crystal; symmetry; functional; result
intermetallic TaCr5; Cmmm, No. 65; SevenNet-l3i5 (machine-learned potential); "modulus of rigidity (Hill average) 44.25 GPa; Young's modulus E in the Hill approximation 123.5 GPa; ν (Hill average) 0.396; polycrystalline longitudinal elastic wave velocity v_l 5.193 km s⁻¹; polycrystalline shear wave velocity 2.158 km s⁻¹; Debye temperature from elastic constants 310.4 K"
intermetallic Co2PtPdNi4; Pmm2, No. 25; r2SCAN meta-GGA; calculated bandgap 0.00 eV
Sn2Te2Se; Cmc21, No. 36; BEEF-vdW; near-Fermi-level density of states (DOS, window half-width ≈ 0.2 eV) 0.524 states/eV per atom
hafnium titanium carbide (Hf2Ti2C3); C2/m, No. 12; r2SCAN meta-GGA; V/N 13.0 Å3/atom